Computed values

GaBAs2 in R3m, #160, using the GaBP2 cell parameters by PET-MAD-S 1.6 (machine-learned potential) (remark: without LO-TO splitting) => maximum zone-center phonon frequency (no LO-TO splitting) 720 cm⁻¹
ScIn2AlN4 in P3m1, on the lattice of ScIn2GaN4 by PBEsol => average nearest-neighbor distance 2.047 Å, average distance from the Al site to its 4 nearest neighbors 2.012 Å
Ca2Zn3O5 in Immm, at 8 GPa by PBE => maximum first-shell bond length around oxygen 2.067 Å, volume change -6.354 %
BiLiO2 in P4mm, #99, biaxially strained by +1.5% in the (100) plane by PBE+D3(BJ) (remark: doubtful: the cell's symmetry or starting geometry may have kept it from a lower structure) => strain energy per atom 0.006 meV per atom, avg. in-plane stress (+ = tension) 0.144 GPa
SiTe3S in Cm by rev-vdW-DF2 => average distance from the Si site to its first coordination shell 2.727 Å
AlS, freestanding sheet, using the GaS cell parameters by MACE-MPA-0 (machine-learned potential) => lowest optical phonon frequency at Γ (imaginary shown as negative) 76.60 cm⁻¹
Ru3Re in P6_3/mmc, #194 by PET-OMAD-S (machine-learned potential) => average volume per atom 14 Å³/atom
Nb2PdTe6, freestanding sheet by PBEsol => average DOS within approximately ±0.2 eV of the Fermi level 0.305 states/eV per atom